First-principles data

PBE+D3 predicts that Al$_{7}$P$_{3}$Sb$_{4}$ (C2) (remark: doubtful: it includes the strain energy of another functional's geometry) has an energy of formation of -0.3 eV/atom.
DFT-r2SCAN predicts that NbTiS$_{4}$ (Pmn2$_{1}$) has an energy of formation of -1.2 eV/atom.
SCAN gives K$_{4}$Sb$_{2}$O$_{5}$ (Amm2) (remark: doubtful: it includes the strain energy of another functional's geometry) an energy of formation of -1.6 eV/atom.
PET-OMat-S (machine-learned potential) predicts that ordered Ge$_{0.5}$Si$_{0.5}$N (I-42d) has an energy of formation of -0.3 eV/atom.
DFT-r2SCAN gives In4GaB3Al2Sb10 (C2) an energy of formation of 0.1 eV/atom.
MACE-MPA-0 (machine-learned potential) predicts that ordered Al$_{0.25}$Ga$_{0.75}$P$_{0.25}$As$_{0.5}$Sb$_{0.25}$ (Cm) has an energy of formation of -0.3 eV/atom.
PET-OMat-S+D3(BJ) (machine-learned potential) gives a sheet of In2PBr (Pmn21) (1 layer) an energy of formation of -0.3 eV/atom.
SevenNet-l3i5 (machine-learned potential) gives ordered Sn$_{0.75}$Ge$_{0.25}$S$_{1.25}$Se$_{0.75}$ (P1) an energy of formation of -0.3 eV/atom.
PBE+D3(BJ) gives a sheet of HfTaS2Se2 (P2/m) (1 layer) an energy of formation of -1.1 eV/atom.
MACE-MPA-0 (machine-learned potential) predicts that TiVGe$_{4}$ (F222) has an energy of formation of -0.3 eV/atom.
DFT-PBE gives PdNiGe (P4/nmm) an energy of formation of -0.5 eV/atom.
DFT-PBE predicts that SrCuP (P6$_{3}$/mmc) has an energy of formation of -0.8 eV/atom.
When RbH2PO4 (I-42d) is measured, the formation enthalpy is -1569.7 kJ/mol (298 K). DFT-r2SCAN predicts that RbH$_{2}$PO$_{4}$ (P2$_{1}$/m) (remark: doubtful: it includes the strain energy of another functional's geometry) has an energy of formation of -2.0 eV/atom.
DFT-PBEsol predicts that Pb2HfTiO6 (I4/m) has an energy of formation of -2.5 eV/atom.
r²SCAN+D3(BJ) gives a sheet of GaSe (P-6m2) (1 layer) (remark: doubtful: it includes the strain energy of another functional's geometry) an energy of formation of -0.6 eV/atom.
DFT (LDA) gives GeSb2Se4 (R3m) an energy of formation of -0.2 eV/atom.
Experimentally, SrSO3 (phase not stated) has a formation enthalpy of -1177 kJ/mol (298 K). MACE-MPA-0 (machine-learned potential) gives SrSO$_{3}$ (P2$_{1}$/m) an energy of formation of -2.3 eV/atom.
DFT-PBE gives ReSTe (F-43m) (remark: doubtful: it includes the strain energy of another functional's geometry) an energy of formation of -0.4 eV/atom.
MACE-MPA-0 (machine-learned potential) predicts that ScBS$_{3}$ (I-4m2) has an energy of formation of -0.9 eV/atom.
DFT-PBE predicts that WMo$_{6}$ (C2/m) has an energy of formation of 0.0 eV/atom.
As measured, LiH2N (tetragonal, I-4) has a formation enthalpy of -182 kJ/mol (298 K). DFT-r2SCAN predicts that LiH$_{2}$N (Fddd) has an energy of formation of -0.6 eV/atom.
optB86b-vdW predicts that NbMoSSe3 (P3m1) (remark: doubtful: it includes the strain energy of another functional's geometry) has an energy of formation of -0.9 eV/atom.
PET-OMat-S (machine-learned potential) predicts that ZrTi2NbB8 (Cmmm) has an energy of formation of -0.9 eV/atom.
DFT-PBEsol predicts that Ti$_{12}$BCSi$_{4}$ (P-62m) (remark: doubtful: it includes the strain energy of another functional's geometry) has an energy of formation of -0.7 eV/atom.
DFT-r2SCAN gives a sheet of HfZr3Sn4Te16 (remark: doubtful: it includes the strain energy of another functional's geometry) an energy of formation of -0.5 eV/atom.
DFT-PBEsol gives LiCdSn (P6$_{3}$/mmc) an energy of formation of -0.2 eV/atom.
DFT (LDA) predicts that TaW$_{2}$Mo (Cmm2) (remark: doubtful: it includes the strain energy of another functional's geometry) has an energy of formation of -0.1 eV/atom.
PBE+D3(BJ) gives ordered Cd$_{0.25}$Zn$_{0.75}$O (Cm) an energy of formation of -1.3 eV/atom.
PET-OMat-S+D3(BJ) (machine-learned potential) gives ordered Cd$_{0.75}$Zn$_{0.25}$Se$_{0.75}$S$_{0.25}$ (Pm) an energy of formation of -0.6 eV/atom.
DFT (LDA) predicts that a 2D form of Al$_{5}$InTe$_{3}$Se$_{3}$ (remark: doubtful: it includes the strain energy of another functional's geometry) has an energy of formation of -0.4 eV/atom.
DFT-PBEsol predicts that ordered Mg$_{0.125}$Cd$_{0.375}$Zn$_{0.5}$O (P3m1) has an energy of formation of -1.4 eV/atom.
DFT (LDA) predicts that In$_{4}$AlGaP$_{3}$As$_{3}$ (Cm) has an energy of formation of -0.3 eV/atom.